Task: estimate the r2SCAN meta-GGA result for hexagonal Hf₃Zr₂Ge₃ (P6₃/mcm, No. 193).
Answer: shear modulus 81 GPa and Young's modulus 203 GPa

Task: estimate the HSE06 hybrid DFT result for monoclinic Bi₃SbTe₆ (P2₁/m, No. 11).
Answer: computed smallest direct gap 1.00 eV and computed band gap including spin-orbit coupling 0.52 eV